Computed values

Task: estimate the ωB97X-D3(BJ) result for gaseous AlMe2(OH)⁺ (doublet, cation of: hydroxodimethylaluminium).
Answer: highest Hirshfeld spin population among the methyl ligands 0.69 and sum of Hirshfeld spin populations on O and H of the hydroxo ligand 0.02

Q: What does ωB97X-D3(BJ) give for gaseous SnMe3F⁺ (doublet, cation of: fluorotrimethyltin)?
A: The highest Hirshfeld spin population among the methyl ligands is 0.72 and the Hirshfeld ρ_s(F) is 0.03.